## (100)-oriented Si substrate (2×1, every dimer atom bonded to one H) relative to an amorphous SiO2 substrate (4.1 OH/nm²), initial uptake of tricarbonyl(trimethylenemethane)ruthenium with no inhibitor, precursor partial pressure 10 Pa
transition-state theory on rev-vdW-DF2//r²SCAN+rVV10 (no better than guessing on published processes) results
remark: this method missed its lab check on sticking probabilities; first steps on ideal surfaces, not a film's selectivity; one patch of a glass that a learned potential made; the reference surface relaxed to a lower form; the slab has a lower form; this approach missed its lab check on selectivity; uptake on H-terminated Si is rough
log10 uptake selectivity (rate on H-terminated Si over rate on SiO2) at 150 °C: -8.9

## hydrogenated a-Si containing 10 atomic percent hydrogen (represented by H12Si108), reaction Si-Si + H2O → Si-OH + H-Si of one molecule with one Si-Si bond, one typical bond, r = 2.35 Å, CN = 4 for the attacked Si and 4 for the leaving Si, all neighbors Si, leaving-atom angles to the bond 98°/100°/102°
r²SCAN on r²SCAN+rVV10 geometries results
remark: the same calculation in r2SCAN+rVV10 missed its lab check on reaction energies; a learned potential made the glass; some cells of the glass have a lower form
energy change on reaction, starting from the free gas and the gas-free glass (negative when favoured): 0.80 eV

## an O vacancy near the interface of Hf0.5Zr0.5O2/SiO2 on Si(001), 0.4 Å into the amorphous SiO2 from interface 3, the second interface of SiO2 with Hf0.5Zr0.5O2, at a site bonded to 1 Hf + 1 Si + 1 Zr
r2SCAN results
remark: one site in one model; a metastable level in HSE06; not converged with the cell's size; the same calculation in HSE06 missed its lab check
E(+2/+1) − EV, with EV of Si: 0.49 eV

## (3-dimethylaminopropyl)dimethylindium adsorbed on bare wurtzite ZnO(10-10), not dissociated, surface concentration 0.75E14 cm-2
r²SCAN+rVV10 results
remark: not checked against measurements; partly dissociated, with a bond stretched by over 18%
adsorption energy, negative when adsorption is favourable: -2.41 eV